| Compound | Symmetry | Theory | Result |
|---|---|---|---|
| AgCu$_{2}$Ga$_{5}$ | Cm, #8 | DFT (r2SCAN) | ρ 7.733 g/cm3; mean distance to the closest neighbouring atom 2.644 angstrom; lattice constant a 8.697 angstrom; cell parameter along the b axis 2.859 angstrom; cell parameter along the c axis 10.29 angstrom; β angle of the conventional unit cell 101.7 degrees |
| MgCdSnPbS4 | I-4 | hybrid DFT (HSE06) | ρ 4.212 g/cm3; mean distance to the closest neighbouring atom 2.576 angstrom; lattice constant a 6.048 angstrom; cell parameter along the c axis 12.74 angstrom; average nearest-neighbor distance at the 4-coordinate Pb site 2.843 angstrom |
| LaRhTl$_{4}$Si$_{2}$ | P4/mmm, #123 | DFT (r2SCAN) | ρ 9.644 g/cm3; mean distance to the closest neighbouring atom 2.756 angstrom; lattice constant a 4.657 angstrom; cell parameter along the c axis 8.855 angstrom; average nearest-neighbor distance at the 9-coordinate Tl site 3.086 angstrom |
| ordered HgSn$_{0.5}$Si$_{0.5}$P$_{2}$ | I$\bar{4}$, #82 | DFT (r2SCAN) | ρ 6.004 g/cm3; mean distance to the closest neighbouring atom 2.368 angstrom; lattice constant a 5.781 angstrom; cell parameter along the c axis 11.12 angstrom; average nearest-neighbor distance at the 4-coordinate Sn site 2.521 angstrom |
| ordered Mg$_{0.2}$Cd$_{0.4}$Hg$_{0.4}$S | R3m, #160 | hybrid DFT (HSE06) | ρ 5.350 g/cm3; mean distance to the closest neighbouring atom 2.524 angstrom; lattice constant a 4.149 angstrom; cell parameter along the c axis 50.63 angstrom; average nearest-neighbor distance at the 4-coordinate S site 2.539 angstrom |
| Y$_{3}$GaAl$_{3}$P$_{7}$ | R3m, #160 | hybrid DFT (HSE06) | ρ 3.068 g/cm3; mean distance to the closest neighbouring atom 2.456 angstrom; lattice constant a 4.037 angstrom; cell parameter along the c axis 72.96 angstrom; average nearest-neighbor distance at the 4-coordinate Y site 2.661 angstrom |
| Zn3STe2 | P1 | hybrid DFT (HSE06) | ρ 5.754 g/cm3; mean distance to the closest neighbouring atom 2.487 angstrom; lattice constant a 4.180 angstrom; cell parameter along the b axis 7.119 angstrom; cell parameter along the c axis 10.23 angstrom |
| Zn$_{2}$Si$_{2}$P$_{3}$Bi | C2, #5 | hybrid DFT (HSE06) | ρ 4.734 g/cm3; mean distance to the closest neighbouring atom 2.338 angstrom; lattice constant a 12.15 angstrom; cell parameter along the b axis 5.575 angstrom; cell parameter along the c axis 5.660 angstrom; β angle of the conventional unit cell 116.5 degrees |
| ordered Ca$_{2}$Sn$_{0.5}$Si$_{0.5}$O$_{4}$ | Cmmm, #65 | hybrid DFT (HSE06) | ρ 4.294 g/cm3; mean distance to the closest neighbouring atom 1.967 angstrom; lattice constant a 5.336 angstrom; cell parameter along the b axis 11.87 angstrom; cell parameter along the c axis 5.315 angstrom; average nearest-neighbor distance at the 6-coordinate Sn site 2.008 angstrom |
| MnNi$_{6}$Hg | P4/mmm, #123 | DFT (PBEsol) | ρ 10.75 g/cm3; mean distance to the closest neighbouring atom 2.485 angstrom; lattice constant a 5.158 angstrom; cell parameter along the c axis 3.526 angstrom; average nearest-neighbor distance at the 12-coordinate Hg site 2.599 angstrom |
| PtCoPb$_{2}$O$_{6}$ | R$\bar{3}$, #148 | DFT (r2SCAN) | ρ 10.41 g/cm3; mean distance to the closest neighbouring atom 2.080 angstrom; lattice constant a 5.621 angstrom; cell parameter along the c axis 13.37 angstrom; average nearest-neighbor distance at the 6-coordinate Co site 2.030 angstrom |
| Mo2ReSnS8 | Amm2 | r2SCAN+D3(BJ) | ρ 5.465 g/cm3; mean distance to the closest neighbouring atom 2.419 angstrom; lattice constant a 12.08 angstrom; cell parameter along the b axis 6.587 angstrom; cell parameter along the c axis 11.51 angstrom |
| CoNi2In3 | P-3m1 | DFT (r2SCAN) | ρ 9.415 g/cm3; mean distance to the closest neighbouring atom 2.691 angstrom; lattice constant a 4.431 angstrom; cell parameter along the c axis 5.403 angstrom; average nearest-neighbor distance at the 8-coordinate In site 2.710 angstrom |
| CoIn$_{4}$Ni$_{8}$ | C2/m, #12 | DFT (PBEsol) | ρ 9.595 g/cm3; mean distance to the closest neighbouring atom 2.559 angstrom; lattice constant a 8.273 angstrom; cell parameter along the b axis 3.775 angstrom; cell parameter along the c axis 10.97 angstrom; β angle of the conventional unit cell 93.43 degrees |
| BaRh$_{2}$O$_{6}$ | P$\bar{3}$1m, #162 | DFT (r2SCAN) | ρ 5.509 g/cm3; mean distance to the closest neighbouring atom 2.022 angstrom; lattice constant a 5.240 angstrom; cell parameter along the c axis 5.567 angstrom; average nearest-neighbor distance at the 6-coordinate Ba site 2.681 angstrom |
| Ag$_{2}$ZrSe$_{3}$ | Cmc2$_{1}$, #36 | DFT (PBEsol) | ρ 6.002 g/cm3; mean distance to the closest neighbouring atom 2.521 angstrom; lattice constant a 11.79 angstrom; cell parameter along the b axis 7.228 angstrom; cell parameter along the c axis 7.062 angstrom; average nearest-neighbor distance at the 4-coordinate Zr site 2.544 angstrom |